## Ga2Ni2La (space group I4/mmm)
DFT (r2SCAN) results
position of the reflectivity dip: 490 nm
reflectance at the dip: 48 %

## MoPaK2O6 (space group I4/mmm)
DFT (r2SCAN) results
largest magnetic moment from the spin density integrated over an atomic sphere: 0.45 μB

## Ni2PdTe4 (space group Fd-3m)
DFT (r2SCAN) results
11 component of the elastic stiffness tensor in Voigt notation: 108 GPa
12 component of the elastic stiffness tensor in Voigt notation: 67.8 GPa
44 component of the elastic stiffness tensor in Voigt notation: 26.8 GPa

## Y2Pt4ZnAl3 (space group P-4m2)
DFT (r2SCAN) results
mean atomic volume: 18.1 Å3/atom